Computed values

rev-vdW-DF2 gives C(ads) on Rh(111) with an existing CO coverage of 4.0 nm⁻² (lateral cell area: 1.01 nm²) (remark: this method missed its lab check on clean surfaces) an energy of formation from CH4(g) and H2(g) of 1.57 eV and an adsorption energy difference from the bare surface (positive if weaker) of 0.18 eV.

rev-vdW-DF2 gives SiClCH3/Ru(0001) (remark: this method missed its lab check) a ΔE_form (ref. CH4(g), SiH4(g), HCl(g), H2(g)) of -2.56 eV.

rev-vdW-DF2 gives SiH3SiH2SiH2 on the Si-terminated TiSi2(111) slab (Strukturbericht C54, initial Ti adatom density 17.6 per nm²) (lateral cell area: 1.36 nm²) (remark: this method missed its lab check on clean surfaces; the program warned about an electronic state; an adsorbed state may be short-lived) an energy of formation from SiH4(g) and H2(g) of -2.51 eV and an adsorption energy difference from the bare surface (positive if weaker) of -1.71 eV.

optB88-vdW//rev-vdW-DF2 gives CH3C(N)NCCH2/Cu(111) (remark: the same calculation in rev-vdW-DF2 missed its lab check) a formation energy (gas-phase references: CH4, NH3, H2) of 6.20 eV.

r2SCAN+rVV10//rev-vdW-DF2 gives SiHCH3 on Si-terminated Mo3Si(110) (remark: the same calculation in rev-vdW-DF2 missed its lab check; some starts fell apart, so it may be short-lived) a formation energy (gas-phase references: CH4, SiH4, H2) of -0.90 eV.

HISS predicts that F on O's site in amorphous In-Zn oxide (In:Zn = 2:1) (at an O site originally bonded to In at 2.10 Å, In at 2.18 Å, In at 2.26 Å, In at 2.26 Å, Fermi level at the conduction band minimum, against ½F2 and ½O2) (remark: a learned potential made the glass; not checked against measurements; one site in one model) has an energy required to form the defect in charge state +1 of -1.25 eV.

rev-vdW-DF2 gives cyclo[CCCHCHCHCH] adsorbed on Mo/N-terminated β-Mo2N(001) (remark: this method missed its lab check) an energy of formation from CH4(g) and H2(g) of 5.13 eV.

rev-vdW-DF2 predicts that SiH3SiH2 adsorbed on Mo(110) with a precoverage of 2.9 (CH3)3CN nm⁻² (lateral cell area: 1.75 nm²) (remark: this method missed its lab check on clean surfaces; an adsorbed state may be short-lived) has an energy of formation from SiH4(g) and H2(g) of -2.15 eV.

rev-vdW-DF2 predicts that adsorbed CH3C(CH)CH2 on silicon-terminated MoSi2(10-11) (hexagonal polymorph) (remark: this method missed its lab check) has an energy of formation from CH4(g) and H2(g) of 2.74 eV.

HISS gives interstitial O in non-crystalline In-Ga oxide of metal ratio In:Ga = 1:1 (at a site where it rests at charge 0 as a peroxide ion, with O bonded to Ga at 1.97 Å, In at 2.23 Å, In at 2.53 Å, and O bonded to Ga at 1.85 Å, In at 2.34 Å, Fermi level at the conduction band minimum, against ½O2) (remark: a learned potential made the glass; not checked against measurements, and a related check on crystals missed; a single hole may be bound too weakly; one site in one model) an energy required to form the defect in charge state -1 of 0.66 eV.

HSE predicts that F on O's site in amorphous In-Ga-Zn oxide (In:Ga:Zn = 2:1:2) (at an O site originally bonded to Ga at 1.90 Å, Zn at 2.05 Å, Zn at 2.05 Å, Zn at 2.05 Å, Fermi level at the conduction band minimum, against ½F2 and ½O2) (remark: a learned potential made the glass; not checked against measurements; one site in one model) has an energy required to form the defect in charge state +1 of -1.05 eV.

optB88-vdW//rev-vdW-DF2 predicts that Co(tmeda)Cl adsorbed on Si-terminated CoSi2(111) (tmeda: tetramethylethylenediamine) (remark: the same calculation in rev-vdW-DF2 missed its lab check; some starts fell apart, so it may be short-lived) has a formation energy E_f with respect to solid cobalt and gaseous CH4, NH3, HCl and H2 of 3.04 eV.